compound, space group, method, density [g/cm³], energy above competing phases [meV/atom], cohesive energy [eV/atom]
Hf₂GeSiO₈, I4̄m2, DFT (r2SCAN), 7.24, 17, 6.79